(100) Ni₈Pt₂Fe surface (space group #12), 18.5 Å film | HISS | calculated band gap Eg 0.0 eV
L12 Ir₃Ti | MS2 | electronic DOS in a window of about ±0.4 eV centered on the Fermi energy 0.721 states/eV per atom
TiV6Mn2 (space group C2/m), (100) surface, 8.8 Å film | r²SCAN | surface energy σ 3.4 J/m^2
Fe₂Ge (space group #189) | r2SCAN+rVV10 (remark: doubtful: the cell's symmetry or starting geometry may have kept it from a lower structure) | electronic DOS in a window of about ±0.4 eV centered on the Fermi energy 0.534 states/eV per atom | degree of spin polarisation around EF -53.61 % | largest single-site spin moment (m_max) 2.669 Bohr magnetons
WV2O6 (space group P42/mnm), (001) surface, 4.3 Å film | GGA-PBEsol | E_vac − EF 3.6 eV
W₂B (space group #140), boron-site selenium (Se_B), 1 in 8 | r2SCAN+SOC | ΔE_sub 4.5 eV
Ag₂FeLa₅ (space group #55) | r²SCAN (remark: doubtful: it includes the strain energy of another functional's geometry) | enthalpy of formation 0.0 eV atom⁻¹
(100) HgCuAgSiS₄ surface (space group #82), 8.3 Å film | PET-MAD-S 1.6 (machine-learned potential) | surface energy σ 0.7 J/m^2
AlPO4 (space group Cmcm), Ge substituting for P, 1 in 8 | GGA-PBEsol | ΔE_sub 4.8 eV
SnAlNb₆ (space group #200) | r²SCAN | electronic DOS in a window of about ±0.4 eV centered on the Fermi energy 1.115 states/eV per atom
Sc3As2S (space group P-3m1), (10-10) surface, 9.8 Å film | optPBE-vdW (remark: doubtful: it includes the strain energy of another functional's geometry) | surface energy σ 1.9 J/m^2
PdPtTe₃Se (space group #156) | rVV10 | enthalpy of formation -0.3 eV atom⁻¹